Calculated properties

[r2SCAN+rVV10] α-quartz SiO2(10-10) with 7.6 × 10¹⁴ vicinal silanols cm⁻², etch step (*O)2SiF2 + HF(g) + NH3(g) → (*O)SiF3 + *OH + NH3(g) (HF breaking the Si-O back bond, with NH3 as the proton's relay; once the site has reacted with 1 HF), 1.31 nm² cell (remark: this method missed its lab check on barriers; a lower path may exist): saddle-point energy relative to the separated-reactant asymptote = -0.76 eV, reverse barrier from an intermediate = 0.14 eV
[r2SCAN on r2SCAN+rVV10 geometries] non-crystalline GeS2, reaction S-S + HBr → S-Br + H-S of one molecule with one S-S bond, mean over 3 typical bonds (remark: barely checked against measurements; a learned potential made the glass; probably about 0.2 eV too low, to judge by coupled cluster on molecules; many such bonds gave no path; at some sites a higher saddle may lie on the way): energy of the transition state with respect to the separated reactants (free molecule and glass) = 1.53 eV, activation energy E_a from the lowest-energy pre-reaction state at the bond = 1.59 eV